Formula; Space group; Case; Theory; Remark; Result
gadolinium oxybromide (GdOBr); P4/nmm; biaxially strained by -1% in the (001) plane; PBE+D3(BJ); -; "largest local magnetic moment (spin contribution) 6.769 Bohr magnetons; elastic strain energy 1.573 meV/atom; average in-plane normal stress (+ tensile, − compressive) -1.303 GPa"
NiCu₃; Pm3̄m; -; EAM (force field); -; "Hill shear modulus 61.11 GPa; Young's modulus (Voigt–Reuss–Hill average) 158.9 GPa; single-crystal elastic constant C11 177.2 GPa; single-crystal elastic constant C12 110.3 GPa; single-crystal elastic constant C44 91.41 GPa; Poisson's ratio (Voigt–Reuss–Hill average) 0.300"
SnSi₃O₈; C2/m; biaxially strained by +0.5% in the (100) plane; r²SCAN; -; "d_max from Si to its first coordination shell 1.878 Å; strain component in the direction normal to (100) -0.485 %"
cubic tungsten(VI) oxide; -; +2.4% [111] uniaxial strain, lateral dimensions fixed; GGA-PBEsol; -; "elastic strain energy 7.758 meV/atom; uniaxial stress (tension positive) 7.866 GPa"
Zn₃CdS₂SeTe; Cm; biaxially strained by +1.5% in the (001) plane; HSE06@PBE; -; calculated band gap 1.27 eV
CuFeOS; P3m1; -; GGA-PBE; not the ground state; "density of electronic states g(E) within roughly 0.2 eV on either side of the Fermi level 0.645 states/eV per atom; average electron speed at the Fermi level 1.812 10⁵ m/s; spin polarisation in the vicinity of the Fermi level -47.36 %; largest local magnetic moment (spin contribution) 3.322 Bohr magnetons"
SiGe₃; P3m1; biaxially strained by -1.5% in the (0001) plane; LDA; -; calculated band gap 0.15 eV
ZrPtS₂Se₂; -; nanosheet, uniaxially strained by +4.5% along a shortest lattice vector, transverse dimensions unchanged; r²SCAN; -; "hole effective mass (harmonic mean over directions) 0.635 m0; elastic strain energy 19.16 meV/atom; uniaxial stress (tension positive) 3.595 N/m"